Calculated properties

With r²SCAN ΔSCF on HSE06 geometries, we obtain for a Zr atom (bonded to 7 O at 1.97 to 2.55 Å; 2.8 Å from the defect's centre; 2.9 Å into the amorphous ZrO2 from the interface) at interstitial H (charge +1; 4.6 Å into the amorphous ZrO2 from the interface) in a stack of amorphous ZrO2 on amorphous SiO2 (remark: atoms' shifts narrowly missed their lab check; one small model of the interface) a Zr 3d core-level shift relative to the same atom in the defect-free structure of 0.42 eV. Calculations on a Zr atom (bonded to 1 N at 1.95 Å and 6 O at 2.12 to 2.37 Å; bonded to the added N; 1.5 Å into the orthorhombic Hf0.5Zr0.5O2 from the interface) at an O vacancy with added N (charge -1; 0.8 Å into the orthorhombic Hf0.5Zr0.5O2 from the interface) in a stack of Hf0.5Zr0.5O2 (orthorhombic, (100) orientation) on SiO2 (amorphous) with r²SCAN ΔSCF on HSE06 geometries (remark: atoms' shifts narrowly missed their lab check; one small model of the interface; the alloy is an ordered stand-in) yield a Zr 3d core-level shift relative to the same atom in the defect-free structure of -1.01 eV.